{"formula": "HCOOH(ads) → COOH(ads) + H(ads) on Mo(110) at a PhEt precoverage of 1.7 nm⁻²", "case": "1.75 nm² cell, PhEt: ethylbenzene", "xc": "RPBE//rev-vdW-DF2", "remark": "not checked against measurements; the search may have missed a lower arrangement of the layer", "ΔE_rxn (species adsorbed separately) [eV]": -0.67}
{"formula": "cubic indium(III) arsenide", "sg": "No. 216", "case": "Ba_In center", "xc": "r²SCAN+rVV10", "distance between Ba and its nearest neighbor As in the +1 charge state [Å]": 3.04, "displacement of Ba from the lattice site in charge state +1 [Å]": 1.38, "distance between Ba and its nearest neighbor As in the 0 charge state [Å]": 2.99, "displacement of Ba from the lattice site in charge state 0 [Å]": 1.29}
{"formula": "gas-phase reaction Hf(iBu)Cl3 → HfHCl3 + Me2C=CH2", "xc": "PBE0-D3(BJ)", "remark": "not checked against measurements", "reaction enthalpy ΔH_r at T = 298 K [kJ/mol]": 129.7, "ΔS(298 K, 1 bar) for the reaction [J/(mol K)]": 169}
{"formula": "4H-silicon carbide", "case": "F_i–F_C, most stable configuration of each charge state", "xc": "r²SCAN", "remark": "not checked against measurements", "(+1/0) CTL above the VBM [eV]": 2.16, "d(E_T − E_V)/dp, +1/0 level [meV/GPa]": 5, "pressure coefficient of E_C − ε(+1/0) [meV/GPa]": -3}